Computed values

1. ordered ThTlAuSe$_{0.5}$S$_{2.5}$ [Amm2]: DFT-PBEsol D$_{calc}$ 8.306 g/cm³, avg. NN distance r$_{NN}$ 2.662 Å, a 10.62 Å, b lattice parameter 4.120 Å, lattice constant c 13.76 Å, average distance from Se to its 3 nearest neighbors 2.766 Å
2. barium platinum silicide (BaPt$_{4}$Si$_{4}$) [I4/m], Sr$_{Ba}$ center, substitution level 1/4: r2SCAN+SOC (remark: doubtful: it includes the strain energy of another functional's geometry) substitution energy 0.04 eV
3. TaW3S7Se [Pm], neutral W vacancy (next to 4 S and 2 Se), 24-atom cell: rVV10 electronic density of states near the Fermi level (within about 0.4 eV) 0.423 states/eV per atom
4. Rh$_{2}$PdSn intermetallic [I4/mmm], Va$_{Rh}$[0] center, supercell of 32 atoms: OFR2 electronic density of states near the Fermi level (within about 0.4 eV) 1.056 states/eV per atom
5. strontium nickel silicide (SrNiSi$_{2}$) [R-3m]: r2SCAN+rVV10 mean atomic volume 18.8 Å³ per atom
6. VTi$_{3}$C$_{3}$N [R3m]: DFT-r2SCAN a 3.013 Å, lattice constant c 29.42 Å, D$_{calc}$ 5.267 g/cm³, avg. NN distance r$_{NN}$ 2.114 Å, closest atom–atom distance 2.094 Å
7. Cd$_{7}$Se$_{5}$Te$_{2}$ [I-4m2], Cd$_{Te}$[0] center, supercell of 28 atoms: DFT-HSE06 (remark: doubtful) total spin magnetic moment of the cell 0.000 Bohr magnetons
8. vanadium oxide (VO$_{2}$) [C2/m]: DFT-r2SCAN electronic density of states near the Fermi level (within about 0.4 eV) 0.390 states/eV per atom, spin polarization ratio near the Fermi energy 99.73 %, Voigt–Reuss–Hill shear modulus 70.20 GPa, VRH Young's modulus 183.3 GPa, maximum site-projected spin moment 1.239 Bohr magnetons, ν (Hill average) 0.305
9. ordered Ta$_{0.25}$Nb$_{0.75}$As$_{0.25}$P$_{0.75}$ [Cm], As$_{Nb}$[0] center (site 1 of 6), 32-atom cell, μ$_{i}$ = μ$_{i}$(pure element): DFT (LDA) (remark: doubtful: it includes the strain energy of another functional's geometry) formation enthalpy 4.29 eV
10. platinum sulfide (Pt$_{2}$S$_{3}$) [C2/m], B$_{S}$ center (site 3 of 3), substitution level 1/18: HSE06+D3(BJ) substitution energy 1.25 eV
11. stibioclaudetite (SbAsO3) [P21/c], Zn substituting for Sb, 1 in 8: HSE06+D3(BJ) calculated largest eigenvalue gap in the neighborhood of the Fermi level 3.108 eV, calculated gap between the highest occupied and lowest unoccupied levels 1.317 eV, total spin magnetic moment of the cell 1 Bohr magnetons, maximum site-projected spin moment 0.147 Bohr magnetons
12. Ca4FeO5 [I4/m], (100) surface, 14.7 Å film: DFT-PBEsol E$_{surf}$ 0.97 J m-2